{"compound": "wurtzite ZnO", "space_group": "P63mc", "system": "zinc vacancy neighboring a nitrogen-for-oxygen substitution (VZn–NO), total magnetic moment 1 μB for q = 0 and 2 μB for q = -1, metastable configuration at q = 0", "method": "HISS", "remark": "one charge is never the lowest (negative U); may be a broken-symmetry spin state; from an extrapolated curve; such barriers missed their lab check, and real ones can be far lower", "electron capture barrier E_b (classical, CCD, initial charge state q = 0) [eV]": 0.26, "classical barrier for hole capture at charge state -1 (configuration-coordinate diagram) [eV]": 0.04}
{"compound": "A-type La2O3", "system": "carbon-for-oxygen substitution (CO), total magnetic moment 1 μB for q = +3 and 2 μB for q = +2, metastable configuration at q = +3", "method": "DFT-r2SCAN", "remark": "one charge is never the lowest (negative U); such barriers missed their lab check, and real ones can be far lower", "electron capture barrier E_b (classical, CCD, initial charge state q = +3) [eV]": 0.94, "electron capture barrier from Marcus theory (initial charge state +3) [eV]": 0.83}
{"compound": "alpha-Al2O3", "space_group": "R-3c", "system": "Cu on Al's site, net spin 1 μB at charge +1 and 2 μB at charge 0", "method": "HISS", "remark": "the carrier changes its orbital on the way; from an extrapolated curve; such barriers missed their lab check, and real ones can be far lower", "classical barrier for hole capture at charge state 0 (configuration-coordinate diagram) [eV]": 0.06}
{"compound": "cubic Y2O3", "system": "bismuth-for-yttrium substitution (BiY), 6-coordinate Y site, mean Y–O bond length 2.28 Å, spin-only moments 1 μB (charge -3) and 0 μB (charge -4)", "method": "HISS", "remark": "one charge is never the lowest (negative U); it has rearranged away from the named sites; the same atoms are lower as another defect; such barriers missed their lab check, and real ones can be far lower", "electron capture barrier E_b (classical, CCD, initial charge state q = -3) [eV]": 0.07, "electron capture barrier from Marcus theory (initial charge state -3) [eV]": 0.07}